* BiIn₂P [P-4m2, #115]: BLYP ΔH_mix relative to InP (F-43m) and InBi (F-43m) 76.55 meV atom⁻¹